DFT results

With DD-PBE0 on HSE06 geometries, we obtain for a Ta–vacancy defect pair (Ta_Hf–V_O) in ordered Hf₀.₅Zr₀.₅O₂ (space group Pc, monoclinic) (polar orthorhombic phase, alternating Hf/Zr (001) layers, charge state -2, S = 1/2, O site coordinated by 1 Hf and 2 Zr (average distance 2.11 Å), approximately C1 symmetry) a net unpaired spin on all hafnium atoms combined of 0.00 electrons, a net unpaired spin on all oxygen atoms combined of 0.21 electrons, a net unpaired spin on all tantalum atoms combined of 0.60 electrons and a net unpaired spin on all zirconium atoms combined of 0.19 electrons. With HSE06, we obtain for Hf on Si's site next to Si on N's site in beta-Si3N4 (space group P63/m) (charge 0, spin 1/2, on the N site with 3 Si at a mean 1.74 Å, about C1 symmetry) a net unpaired spin on all hafnium atoms combined of 0.20 electrons, a net unpaired spin on all nitrogen atoms combined of 0.24 electrons and a net unpaired spin on all silicon atoms combined of 0.56 electrons. Calculations on a Sr–vacancy defect pair (Sr_Hf–V_O) in monoclinic hafnium dioxide (space group P2₁/c, monoclinic) (S = 1/2 center of charge -1 and roughly C1 symmetry, on the O site coordinated by 3 Hf at 2.08 Å on average) with PBEsol on HSE06 geometries yield a net unpaired spin on all hafnium atoms combined of 0.52 electrons, a net unpaired spin on all oxygen atoms combined of 0.32 electrons and a net unpaired spin on all strontium atoms combined of 0.15 electrons. With r²SCAN on HSE06 geometries, we obtain for a Hf–N defect pair (Hf_Y–N_O) in C-type yttrium(III) oxide (S = 1/2 center of charge +1 and roughly C1 symmetry, on the Y site coordinated by 6 O at 2.28 Å on average) a net unpaired spin on all hafnium atoms combined of -0.02 electrons, a net unpaired spin on all nitrogen atoms combined of 0.83 electrons, a net unpaired spin on all oxygen atoms combined of 0.16 electrons and a net unpaired spin on all yttrium atoms combined of 0.03 electrons.